First-principles data

Within DFT-r2SCAN, CsBa2PuO5 [Immm] is found to have an effective mass of holes in the a direction of 1.4 m_0, an effective hole mass along the crystallographic c axis of 6.5 m_0 and a hole effective mass along the b axis of 7.4 m_0.
Within r2SCAN+U+rVV10, K2MnGeBr6 [R-3] is found to have a hole effective mass mh* in the (001) plane of 1.7 m_0 and an effective hole mass along the crystallographic c axis of 1.4 m_0.
Within r2SCAN+rVV10, BaAmCl6 [R-3] is found to have a hole effective mass mh* in the (001) plane of 18 m_0 and an effective hole mass along the crystallographic c axis of 2.7 m_0.
Within DFT-r2SCAN, Mg2TaN3 [C2/m] is found to have a hole effective mass along the b axis of 0.61 m_0, a hole effective mass at 2 degrees from the crystallographic a direction of 0.62 m_0 and a m* of holes at 2° from the normal to (001) of 2.0 m_0.
Ba3GaAs3 [Pnma] was studied in r2SCAN+rVV10, where its effective hole mass along the crystallographic c axis equals 0.92 m_0, its effective mass of holes in the a direction equals 1.4 m_0 and its hole effective mass along the b axis equals 4.3 m_0.
Within DFT-r2SCAN, K3Cu2O4 [Cmcm] is found to have an effective hole mass along the crystallographic c axis of 4.7 m_0.
Within r2SCAN+U, brannerite-type MnV2O6 [C2/m] is found to have a mh* at 6° from [10−1] of 0.84 m_0, a mh* at 14° from [101] of 1.3 m_0 and a hole effective mass along the b axis of 9.6 m_0.
Within r2SCAN+rVV10, Cs3NaPt2(CN)8·3H2O [C2/c] is found to have a hole effective mass along the b axis of 0.32 m_0.
Li3RaP2 [C2/m] was studied in DFT-r2SCAN, where its hole effective mass along the b axis equals 0.44 m_0, its hole mass 4° off the c-axis equals 0.73 m_0 and its hole mass 4° off the bc-plane normal equals 12 m_0.
Within r2SCAN+rVV10, C4H14Cl4N2Sn [P21/c] is found to have a hole effective mass along the b axis of 31 m_0.
Within r2SCAN+rVV10, C6H4LiNO3 [C2/c] is found to have a hole effective mass at 16 degrees from the crystallographic a direction of 9.4 m_0, a hole effective mass along the b axis of 38 m_0 and a m* of holes at 16° from the normal to (001) of 46 m_0.
K3Na2InBr6 [C2/m] was studied in r2SCAN+rVV10, where its hole mass 2° off the c-axis equals 2.1 m_0, its hole effective mass along the b axis equals 6.2 m_0 and its hole mass 2° off the bc-plane normal equals 29 m_0.
C9H12N2O4 [P21] was studied in r2SCAN+rVV10, where its effective mass of holes in the [10−1] direction equals 6.8 m_0 and its hole effective mass along the b axis equals 18 m_0.
Rb2ReH9 [P-62m] was studied in DFT-r2SCAN, where its effective hole mass along the crystallographic c axis equals 4.3 m_0.
GeSbTe [Pnna] was studied in r2SCAN+rVV10, where its effective hole mass along the crystallographic c axis equals 0.54 m_0, its effective mass of holes in the a direction equals 0.74 m_0 and its hole effective mass along the b axis equals 1.4 m_0.
SnMo(PO4)2 [C2/m] was studied in r2SCAN+U, where its hole mass 11° off the c-axis equals 2.2 m_0, its hole effective mass along the b axis equals 3.8 m_0 and its hole mass 11° off the bc-plane normal equals 4.9 m_0.
RbNa2SnF8 [P2/m] was studied in DFT-r2SCAN, where its mh* at 6° from [101] equals 42 m_0.
Within r2SCAN+rVV10, Cs11Tl6Cl29 [C2/m] is found to have a hole effective mass along the b axis of 1.8 m_0 and an effective hole mass along the crystallographic c axis of 6.5 m_0.
Within DFT-r2SCAN, Sr2Ag2NiO2Se2 [I4/mmm] is found to have a hole effective mass mh* in the (001) plane of 0.63 m_0.
Cs3AgCa2F9 [C2/m] was studied in DFT-r2SCAN, where its hole effective mass along the b axis equals 22 m_0 and its mh* at 19° from [10−1] equals 43 m_0.
GaV3O8 [Cm] was studied in r2SCAN+U, where its hole effective mass along the b axis equals 2.4 m_0, its hole effective mass at 3 degrees from the crystallographic a direction equals 2.7 m_0 and its m* of holes at 3° from the normal to (001) equals 12 m_0.
Within r2SCAN+rVV10, CH5ClN6 [P21/c] is found to have a hole mass 4° off the c-axis of 4.4 m_0, a hole effective mass along the b axis of 6.3 m_0 and a hole mass 4° off the bc-plane normal of 11 m_0.
Within r2SCAN+rVV10, Cs2LiCl3 [C2/c] is found to have an effective mass of holes in the a direction of 1.4 m_0.
Within r2SCAN+rVV10, K2USn2S6 [C2/m] is found to have a hole effective mass along the b axis of 0.85 m_0, an effective mass of holes in the a direction of 0.95 m_0 and a hole effective mass perpendicular to the ab plane of 42 m_0.